DFT results

| crystal | symmetry | method | energy separation ΔE to the next valence band [eV] |
|---|---|---|---|
| C₈H₆ClN₃O₂S₄ | P1̄, No. 2 | r²SCAN+rVV10 | 0.00 |
| Sb₂(SO₄)₃ | R3̄c, No. 167 | r2SCAN meta-GGA | 0.67 |
| LaVN₃ | P1, No. 1 | r2SCAN meta-GGA | 0.58 |
| C₁₆H₁₄CdN₄O₂Se₂ | P2₁/c, No. 14 | r²SCAN+rVV10 | 0.00 |
| NaCa₃SbO₆ | R3̄c, No. 167 | r2SCAN meta-GGA | 0.00 |
| CsYSe₂ | P6₃/mmc, No. 194 | r²SCAN+rVV10 | 0.00 |
| ThMgAsN | R3̄m, No. 166 | r2SCAN meta-GGA | 0.00 |
| LaZnF5 | C2/c | r2SCAN meta-GGA | 0.40 |
| NiIn₁₀S₁₀ | Pbam, No. 55 | r2SCAN meta-GGA | 0.13 |
| Li₃Y₃SnS₈ | R3̄m, No. 166 | r2SCAN meta-GGA | 0.03 |
| NaAlUO₅ | C2/c, No. 15 | r2SCAN meta-GGA | 0.01 |
| SrCa2MgBr8 | P2/m | r²SCAN+rVV10 | 0.00 |
| FrB₃H₈ | Cmcm, No. 63 | r²SCAN+rVV10 | 0.00 |
| TaPNCl7 | P21/c | r²SCAN+rVV10 | 0.00 |
| Na₂LiAg₃Cl₆ | C2/m, No. 12 | r2SCAN meta-GGA | 0.00 |
| Sr4CaO5 | I4/m | r2SCAN meta-GGA | 0.00 |
| NaZnAsSe3 | P21/m | r²SCAN+rVV10 | 0.16 |
| SrRhF₅ | C2/c, No. 15 | r2SCAN meta-GGA | 0.00 |
| Zn₂Ge₂As₃P | C2, No. 5 | r2SCAN meta-GGA | 0.02 |
| RuAs₄ | P2₁/c, No. 14 | r2SCAN meta-GGA | 0.09 |
| Ga3O3(PO4) | R3m | r2SCAN meta-GGA | 0.00 |
| PO₂F | P2₁2₁2₁, No. 19 | r²SCAN+rVV10 | 0.00 |
| TlDySe₂ | R3̄m, No. 166 | r²SCAN+rVV10 | 1.01 |
| C₆H₁₈Cl₂N₂O₂Zn | P2₁, No. 4 | r²SCAN+rVV10 | 0.00 |
| Be2Br3Cl | Cm | r²SCAN+rVV10 | 0.34 |
| C4H9NO4S | Pc | r²SCAN+rVV10 | 0.00 |
| TlNpTiO6 | P312 | r2SCAN meta-GGA | 0.53 |
| La₂Se₃ | R3̄c, No. 167 | r²SCAN+rVV10 | 0.00 |
| RbWAsO6 | P312 | r2SCAN meta-GGA | 0.09 |
| AgVO₂F₂ | P2₁/m, No. 11 | r2SCAN meta-GGA | 0.00 |
| Cs2Sr3Br8 | C2/m | r²SCAN+rVV10 | 0.00 |
| SrAlH₅ | Pbcm, No. 57 | r2SCAN meta-GGA | 0.55 |